Simulation summary

Q: What does PBEsol give for SiGe7 in P-43m (+2% biaxial strain in the (110) plane)?
A: The lowest optical phonon at the zone centre (negative if imaginary) is 74.16 cm⁻¹.

Task: estimate the PBEsol result for WC-type chromium monocarbide.
Answer: formation energy -0.14 eV/atom

Q: What does r2SCAN give for W$_2$Si$_3$C$_5$ in I$\bar{4}$m2 (biaxial ε$_∥$ = -1%, (001) plane)?
A: The volume is 11.3 Å³/atom.

Task: estimate the PBE result for Hf$_2$CrN$_3$ in P$\bar{3}$m1 ((0001) in-plane biaxial strain of +4.5%, no out-of-plane cell relaxation) (remark: doubtful).
Answer: shortest distance from Hf to its first shell of neighbours 2.273 Å

Task: estimate the MACE-MPA-0 (machine-learned potential) result for Sc$_3$In$_2$N$_5$ in I4/mmm.
Answer: bulk modulus 170 GPa

Q: What does PBE give for CuGaW$_2$O$_8$ in P2?
A: The electron effective mass is 1.54 m_e.

Q: What does r2SCAN give for beta1-Cu$_3$Al?
A: The bulk modulus is 152 GPa.

Q: What does MACE-MPA-0 (machine-learned potential) give for FePtNi$_6$ in Pmm2 ((010) in-plane biaxial strain of +2%, no out-of-plane cell relaxation)?
A: The energy relative to the unstrained cell is 12.77 meV/atom and the mean in-plane stress, positive in tension is 8.303 GPa.